Computed values

rock-salt CaTe(1 1 0) surface, 4.5 Å film
functional: HSE
calculated smallest valence-to-conduction band gap at the same k-point: 2.988 eV

CdSnMoO6 [P312], (11-20) surface, 10.7 Å film
functional: revTPSS
calculated smallest valence-to-conduction band gap at the same k-point: 2.036 eV

α-quartz GeO2(0001) surface, 7.6 Å film
functional: LDA
calculated smallest valence-to-conduction band gap at the same k-point: 2.748 eV
expt.: bulk GeO2 (hexagonal, quartz type, P3121): band gap = 6.6 eV

Mg2Zn2S3Se(11-20) surface [P3m1, trigonal], 5.9 Å film
functional: PBE0@PBE
calculated smallest valence-to-conduction band gap at the same k-point: 4.480 eV

YScN2 [P4/mmm, tetragonal]
functional: HSE
calculated smallest valence-to-conduction band gap at the same k-point: 1.014 eV

Bi2Sb2Te5Se [Cm, monoclinic]
functional: HSE
calculated smallest valence-to-conduction band gap at the same k-point: 0.395 eV

Sn3ZnO4 [Amm2, orthorhombic]
functional: PBE+D3
calculated smallest valence-to-conduction band gap at the same k-point: 2.006 eV

BaSeS(0 1 0) surface [Cc, monoclinic], 4.9 Å film
functional: HSE06@PBE
calculated smallest valence-to-conduction band gap at the same k-point: 2.806 eV

Al2PAs(1 1 0) surface [Pmn21, orthorhombic], 13.6 Å film
functional: HSE06@PBE
calculated smallest valence-to-conduction band gap at the same k-point: 2.471 eV

InGaSb2(1 0 0) surface [Pmn21, orthorhombic], 6.7 Å film
functional: r²SCAN
calculated smallest valence-to-conduction band gap at the same k-point: 0.468 eV
expt.: bulk Ga0.5In0.5Sb (alloy, F-43m): band gap = 0.34 eV

NaLaOSe(11-20) surface [R3m, rhombohedral], 8.0 Å film
functional: PBE+D3
calculated smallest valence-to-conduction band gap at the same k-point: 2.555 eV

BiSb5Se2Te7 [Cm, monoclinic], 2D sheet, 1 layer
functional: HSE06@PBE
calculated smallest valence-to-conduction band gap at the same k-point: 1.242 eV